We ran PBEsol + spin-orbit coupling + Landauer transport on the Σ25 (430)[001] symmetric tilt grain boundary in bcc W (remark: the same calculation in r2SCAN missed its lab check) and found that its area-specific resistance is 1.09 fΩ m², its average reflection probability R is 45.4 % and its area-normalised Landauer conductance, G/A is 0.4180 ×10¹⁵ S/m².
We ran PBEsol + Landauer transport on the (201)[010] symmetric tilt grain boundary in C11b MoSi2 (remark: the same calculation in r2SCAN missed its lab check on pure metals' clean boundaries; sensitive to the cell, as the crystal has few channels) and found that its area-specific resistance is 10.6 fΩ m², its average reflection probability R is 57.6 % and its area-normalised Landauer conductance, G/A is 0.05441 ×10¹⁵ S/m².
We ran LAK + Landauer transport on the L12 Al3Sc(111) / Si-terminated fluorite NiSi2(111) junction (layers listed bottom to top, 3:7 commensurate supercell, up to 0.3% strain, close-packed directions misaligned by 11° between successive crystals) (remark: the same calculation in r2SCAN missed its lab check on sharp joins of pure metals; an idealized interface) and found that its area-specific resistance is 2.72 fΩ m², its ⟨R⟩ for electrons incident from the bottom Al3Sc is 59.1 %, its ⟨R⟩ from the top NiSi2 side is 60.6 % and its area-normalised Landauer conductance, G/A is 0.2199 ×10¹⁵ S/m².
When the fcc Ir(111) / one sheet of graphene / fcc Ir(111) junction (listed from the bottom up, matched at 13:16:13 surface cells, strained by up to 0.2%, each crystal's close-packed rows turned from the last one's by 14° then 14°, the two leads aligned, taking the sheet's zigzag rows) is calculated with LAK + Landauer transport (remark: the same calculation in r2SCAN missed its lab check on sharp joins of pure metals; an idealized interface; a layer is distorted or partly rebuilt; a lower structure may exist), the area-specific resistance is 2.60 fΩ m², the average reflection probability R is 82.9 % and the area-normalised Landauer conductance, G/A is 0.3191 ×10¹⁵ S/m².
We ran LAK + Landauer transport on the Σ19 (331)[1-10] symmetric tilt grain boundary in fcc Ir (remark: the same calculation in r2SCAN missed its lab check) and found that its area-specific resistance is 0.697 fΩ m², its average reflection probability R is 57.7 % and its area-normalised Landauer conductance, G/A is 0.8277 ×10¹⁵ S/m².
We ran LAK + Landauer transport on the fcc Cu(111) / D513 Cu2Al3(11-20) junction (layers listed bottom to top, 20:3 commensurate supercell, up to 1.6% strain, close-packed directions misaligned by 13° between successive crystals) (remark: the same calculation in r2SCAN missed its lab check on sharp joins of pure metals; an idealized interface) and found that its area-specific resistance is 1.11 fΩ m², its mean electron reflection probability for incidence from the lower Cu is 63.5 %, its ⟨R⟩ from the top Cu2Al3 side is 27.1 % and its area-normalised Landauer conductance, G/A is 0.4069 ×10¹⁵ S/m².
When the hcp Ru(0001) / 7 atomic planes of N-terminated rock-salt TiN(111) / bcc Mo(110) junction (bottom/middle/top, surface cell ratio 15:12:14, ε_max = 3.8%, in-plane rotation of close-packed rows between adjacent crystals 19° (lower interface), 0° (upper interface)) is calculated with PBEsol + Landauer transport (remark: the same calculation in r2SCAN missed its lab check on sharp joins of pure metals; an idealized interface), the area-specific resistance is 2.47 fΩ m², the mean electron reflection probability for incidence from the lower Ru is 81.1 %, the mean probability of electron backscattering into the upper Mo for incidence from that side is 74.6 % and the area-normalised Landauer conductance, G/A is 0.3149 ×10¹⁵ S/m².
When the asymmetric 26.5° grain boundary (7 -12 4)/(-13 -6 2) (Σ19) in L12 Al3Sc is calculated with r²SCAN + Landauer transport (remark: this method missed its lab check on pure metals' clean boundaries; a lower structure may exist; may depend on the cell's size), the area-specific resistance is 1.79 fΩ m², the mean electron reflection probability for incidence from the (7 -12 4) grain is 50.2 %, the mean electron reflection probability for incidence from the (-13 -6 2) grain is 51.0 % and the area-normalised Landauer conductance, G/A is 0.2822 ×10¹⁵ S/m².
When the Σ11 (113)[1-10] symmetric tilt grain boundary in bcc Ta is calculated with r²SCAN + Landauer transport (remark: this method missed its lab check), the area-specific resistance is 0.754 fΩ m², the average reflection probability R is 56.8 % and the area-normalised Landauer conductance, G/A is 0.7533 ×10¹⁵ S/m².
When the Σ13 (001) twist grain boundary in fcc Cu is calculated with r²SCAN + Landauer transport (remark: this method missed its lab check), the area-specific resistance is 0.112 fΩ m², the average reflection probability R is 11.0 % and the area-normalised Landauer conductance, G/A is 0.9841 ×10¹⁵ S/m².
We ran PBEsol + Landauer transport on the C54 TiSi2(001) homojunction with 3.4 N at./nm² at the interface (bottom first and top last, parallel alignment of close-packed rows, a-axis shortest, c-axis longest) (remark: the same calculation in r2SCAN missed its lab check on sharp joins of pure metals; an idealized interface) and found that its area-specific resistance is 1.22 fΩ m², its average reflection probability R is 39.7 % and its area-normalised Landauer conductance, G/A is 0.3244 ×10¹⁵ S/m².
We ran LAK + Landauer transport on the Al-terminated θ-CuAl2(110) / 8.2 B atoms per nm² / Al2-terminated θ-CuAl2(110) junction (listed from the bottom up, close-packed rows parallel) (remark: the same calculation in r2SCAN missed its lab check on sharp joins of pure metals; an idealized interface; may not be converged; a lower structure may exist) and found that its area-specific resistance is 0.724 fΩ m², its average reflection probability R is 38.9 % and its area-normalised Landauer conductance, G/A is 0.5376 ×10¹⁵ S/m².